First-principles data

- tantalum(IV) sulfide, P_S defect in a sheet, 1 of 24 replaced: PBEsol ΔE_sub 1.5 eV
- WTiSi4 [P-1, no. 2]: PBEsol mean density of states in a window of roughly ±0.4 eV centred on EF 0.337 states/eV per atom
- InGaAlP3(0 1 0) surface [Cm, no. 8], slab thickness = 3.9 Å: HSE06@PBE calculated E_gap 2.7 eV
- magnesia(0 0 1) surface, slab thickness = 8.4 Å: PBEsol calculated E_gap 3.6 eV [experiment: bulk MgO (Fm-3m): band gap = 7.7 eV (direct, optical)]
- dipalladium silicide [P-62m, no. 189]: PBEsol formation energy -0.8 eV atom⁻¹ [experiment: formation enthalpy = -240.2 kJ/mol]
- Mg4S3Te [P3m1, no. 156]: PBEsol calculated E_gap 1.3 eV
- NbWS4 [Cm, no. 8], 2D sheet, 1L: PBE calculated E_gap 0.0 eV
- Sc2O3 [C2/m], (100) surface, 16.9 Å film: PW91 EA 2.8 eV